gaseous IrCl(NH2)⁺, triplet, cation of: amidochloroiridium; r2SCAN-D4//ωB97X-D3(BJ); electronic energy difference E(quintet) − E(triplet): 0.53 eV
gaseous OsOCl⁺, triplet, cation of: chlorooxoosmium; r2SCAN-D4//ωB97X-D3(BJ) (remark: a ground state's spin is unsure); electronic energy difference E(quintet) − E(triplet): 0.38 eV
gaseous RhF(OH)⁺, triplet, cation of: fluoro(hydroxo)rhodium; ωB97M-V//ωB97X-D3(BJ); electronic energy difference E(quintet) − E(triplet): 0.41 eV
gaseous OsI3⁺, triplet, cation of: osmium triiodide; B2GP-PLYP-D3(BJ)//ωB97X-D3(BJ); electronic energy difference E(quintet) − E(triplet): 0.37 eV